At the r2SCAN level, MgPdCu₂ (P4/mmm, tetragonal) shows a real part of the dielectric function at 633 nm of -14 and an imaginary part of the dielectric constant at a wavelength of 633 nm of 13.

According to r2SCAN, HfTiCAs (P6̄m2, hexagonal) has a real part of the dielectric function at 633 nm of 6.5 and an imaginary part of the dielectric constant at a wavelength of 633 nm of 14.

At the r2SCAN level, CaLaNi₂Ge₄ (Amm2, orthorhombic) shows a real part of the dielectric function at 633 nm of 1.6 and an imaginary part of the dielectric constant at a wavelength of 633 nm of 13.

According to r2SCAN+rVV10, NbNi2Se3 (P21/m) has a real part of the dielectric function at 633 nm of 9.9 and an imaginary part of the dielectric constant at a wavelength of 633 nm of 12.

According to r2SCAN, Sc₂SnP (R3̄m, rhombohedral) has a real part of the dielectric function at 633 nm of 1.0 and an imaginary part of the dielectric constant at a wavelength of 633 nm of 11.

According to r2SCAN+rVV10, HgInCl (I4/mmm, tetragonal) has a real part of the dielectric function at 633 nm of 15 and an imaginary part of the dielectric constant at a wavelength of 633 nm of 5.3.

At the r2SCAN level, Zr₆PtGa (Pm3̄, cubic) shows a real part of the dielectric function at 633 nm of -19 and an imaginary part of the dielectric constant at a wavelength of 633 nm of 34.

At the r2SCAN level, Nb₁₄PtSn (Cmmm, orthorhombic) shows a real part of the dielectric function at 633 nm of -8.1 and an imaginary part of the dielectric constant at a wavelength of 633 nm of 26.